{"compound": "NiPt3Hf4Ge4", "space_group": "R3m", "method": "PET-OMat-S (machine-learned potential)", "softest optical mode frequency at q = 0 (negative if unstable) [cm-1]": 47.20, "orientation-averaged phonon thermal conductivity at 300 K [W/(m·K)]": 8.501, "κph(300 K) perpendicular to the c axis [W/(m·K)]": 9.344, "lattice thermal conductivity κL along c at 300 K [W/(m·K)]": 6.816, "κl,avg (300 K, no isotope scattering) [W/(m·K)]": 8.608}
{"compound": "Ga2PSb", "space_group": "Cm", "method": "PBEsol+D3(BJ)", "E_f [eV atom⁻¹]": -0.16}
{"compound": "GaAlIn2Te4", "space_group": "P1", "method": "PET-OMAD-S (machine-learned potential)", "softest optical mode frequency at q = 0 (negative if unstable) [cm-1]": 22.64}
{"compound": "SiAsS", "space_group": "P-1", "system": "+1.2% uniaxial strain along [100]", "method": "PET-MAD-S 1.6+D3(BJ) (machine-learned potential)", "remark": "without LO-TO splitting", "highest Γ-point phonon frequency [cm-1]": 525}